Simulation summary

## tetragonal Ba3Rh2O7 (space group I4/mmm, #139)
r2SCAN meta-GGA results
mean Rh spin magnetic moment including the spin polarization it induces: 1.06 μB